At the r2SCAN meta-GGA level, O vacancy with 2 added H atoms near the amorphous Al₂O₃/amorphous SiO₂ interface (z = 2.1 Å into amorphous Al₂O₃, with z = 0 at interface 1) (remark: one site in one model; the passivant doesn't stay bonded at the defect; an unsure charge correction; the same calculation in HSE06 missed its lab check) shows an E(+4/+2) − E_V, with E_V of amorphous Al₂O₃ of 1.20 eV.